Calculated properties

formula	system	method	remark	result
baddeleyite (zirconium oxide)	carbon–magnesium defect pair (C_O–Mg_Zr), charge +4, at a 3-fold site of O, C1 symmetry, local vibrational mode: the 2nd highest of 3	r²SCAN	-	share of the mode's kinetic energy (on the defect's C) 0.70; share of the mode's kinetic energy (on an O 1.27 Å from the defect's C) 0.13; share of the mode's kinetic energy (on an O 1.31 Å from the defect's C) 0.09; share of the mode's kinetic energy (on an O 1.26 Å from the defect's C) 0.07
Si-terminated MoSi2(10-11) slab (hexagonal bulk structure) with CH3CH2CH adsorbed	-	optB88-vdW//rev-vdW-DF2	the same calculation in rev-vdW-DF2 missed its lab check	formation energy (against CH4(g) and H2(g)) 1.50 eV
gaseous SiMe2(iBu)⁺	singlet, cation of: isobutyldimethylsilicon	ωB97X-D3(BJ)	-	Hirshfeld charge on the Si atom 0.62 e; Hirshfeld charge on each methyl ligand 0.07 e; Hirshfeld charge on the isobutyl ligand 0.25 e
gaseous Co(allyl)(CO)3	name: (allyl)tricarbonylcobalt	r²SCAN-D4//ωB97X-D3(BJ)	not checked against measurements; the double hybrid and the other functionals disagree	vertical ionization energy 7.91 eV; adiabatic ionization energy 7.49 eV; adiabatic electron affinity (the anion is rearranged) 0.98 eV
single Sb atom on S-deficient freestanding monolayer 1H-WS2, two neighbouring S atoms removed from the top surface	-	RPBE on r²SCAN+rVV10 geometries	not checked against measurements	barrier to pass through the sheet from where it lands (from above) 6.83 eV; barrier to pass through the sheet from where it lands (from below) 4.50 eV
product complex of the gas-phase ligand exchange Al(CH3CH(CH3)O)(CH3)2 + Zn(C2H5)2 → Al(CH3CH(CH3)O)(C2H5)(CH3) + Zn(C2H5)(CH3)	singlet	PBE0-D3(BJ)//ωB97X-D3(BJ)	not checked against measurements	enthalpy at 298 K relative to the separated reactants -89.5 kJ/mol
a-Al2O3 slab with 7.2 surface OH per nm²	reaction Mo(cht)(CO)3 → Mo(cht)(CO)2* + CO (Mo(cht)(CO)3 = tricarbonyl(cycloheptatriene)molybdenum) at a full inhibitor layer of bis(dimethylamino)dimethylsilane (bound by SiMe2(NMe2)2 + H* → SiC4H12N* + C2H7N; 1.8 per nm²), less one molecule per cell,, 1.11 nm² cell, gas at 10 Pa	transition-state theory on rev-vdW-DF2//r²SCAN+rVV10	not checked against measurements; one patch of a glass that a learned potential made; the slab has a lower form; with estimated vibrations	log10 of the net rate per site in s⁻¹, ignoring competing reactions (150 °C) -9.6; log10 of the net rate per site in s⁻¹, ignoring competing reactions (250 °C) -8.2; log10 of the net rate per site in s⁻¹, ignoring competing reactions (350 °C) -7.2
silicon nitride cluster model Si(NH2)3-NHSiH3 in the second intermediate state of its Si–N bond-breaking reaction with H2SO4 in water	3 further explicit waters, etchant at 1 mol/L, its parts already together, associative path; at this point: adduct	B3LYP-D4/C-PCM	-	Si-N distance (bond to the leaving group) 1.728 Å; Si-O distance (new bond) 1.652 Å; angle between the new bond and the bond to the leaving group 121 degrees
low quartz (silicon(IV) oxide)	carbon–tin defect pair (C_O–Sn_Si), charge -1, spin 1/2, about C1 symmetry, nucleus: Sn with 3 O at 1.96 Å and 1 C at 2.02 Å, part of the defect, 2.02 Å from the atom with the most spin	DD-PBE0 on HSE06 geometries	-	net spin on the atom (in its Voronoi cell) 0.024 electrons
XeF2/Ir(111), clean surface	coverage 0.98 per nm², reacted: split into Xe (on Ir) and 2 × F (on Ir), 2 Xe-F bonds opened	r²SCAN+rVV10	this method missed its lab check	reactive adsorption energy from the gas (negative if exothermic) -4.11 eV
elementary step CH3C(CH2)NC* → CH2C(CH2)NC* + H* at the Ni/Si-terminated (111) surface of NiSi	-	rev-vdW-DF2	the barrier may be far too high, as the path may not begin at the reactant's lowest pose	C-H distance in the transition state (breaking bond) 1.55 Å; magnitude of the transition state's imaginary frequency (rigid slab) 816 cm-1; net Bader charge on the adsorbate in the transition state -2.24 e; zero-point correction to the forward barrier -0.16 eV
Si(100)-(2×1), with one OH and one H on each dimer, and every OH on the same side of the row	band of the antisymmetric deformation of CH3 bonded to Si (6 modes per cell) at the reacting site after the step O-H* + SiMe3(NMe2) → O-SiMe3* + HNMe2, 1.2 nm² cell	r²SCAN+rVV10	not checked against measurements; this method's intensities are noisy on Si and Ge, and weak ones by twofold or more; the product may have lower forms	infrared intensity (per cell, field normal to the surface) 6.2 km/mol
a-InGaZnO4 cooled at a rate of 3 × 10¹² K/s	Ga atom (with a share of the trapped electrons; neighbours O at 1.85, 1.88 and 1.96 Å; nearest metal In at 2.64 Å; 2.63 Å from the defect) at interstitial H (charge -1; as a hydroxyl; nearest metals Ga at 2.4 Å, Zn at 2.6 Å, Ga at 2.6 Å, In at 2.7 Å and In at 2.9 Å)	r²SCAN	not checked against measurements; a learned potential made the glass; metals trap two of the electrons, and in HSE06 such forms are almost never as stable as charge +1; includes a lasting rearrangement of the glass; without the cell's charged background, about 0.2 eV higher per unit of positive charge; with the core hole its sign may differ	initial-state Ga 1s binding-energy shift (relative to its element's mean in the defect-free film) 0.11 eV; initial-state Ga 1s binding-energy shift (relative to the same atom without the defect) 0.41 eV
In-Ga-Zn oxide (amorphous, 5:1:3 metal atomic ratio)	Zn atom (bonded to 4 O; 3.84 Å from the defect) at an O vacancy (charge 0; the missing O was bonded to 2 In and 2 Zn; nearest metals Zn at 1.7 Å, Zn at 1.8 Å, In at 2.4 Å, In at 2.7 Å and Zn at 2.7 Å)	LAK on r²SCAN geometries	such values missed their lab check; a learned potential made the glass	quadrupole coupling C_Q of ⁶⁷Zn -30.3 MHz
gas-phase dissociation Ru(C2Me2)(CO)3 → Ru(C2Me2)(CO)2 + CO	C2Me2: 2-butyne	PBE0-D3(BJ)//ωB97X-D3(BJ)	not checked against measurements	bond dissociation energy at 0 K 1.60 eV
amorphous HfO2 layer between (001)-oriented TiN electrodes with an additional 5.2 oxygen atoms per square nanometre	Hf atom (bonded to 7 O at 2.02 to 2.32 Å; 3.1 Å from the defect's centre; 3.1 Å into the amorphous HfO2 from the electrode's outer plane) at Al on N's site (0.7 Å outside the electrode's outer plane) in a stack	r²SCAN ΔSCF	atoms' shifts narrowly missed their lab check; one small model of the interface; the stack has a lower, rebuilt form; includes a wider rearrangement of the stack; atoms move off their sites; the frozen core made Hf's shifts 21% too large in test molecules	core-level Hf 4f binding-energy shift (relative to the same atom without the defect) -0.08 eV